With rVV10, we obtain for Ba4Mg4CuAg3 in #107 (remark: doubtful: it includes the strain energy of another functional's geometry) an energy of mixing from BaMgCu and BaMgAg in the P4/nmm structure of 3.020 meV/atom.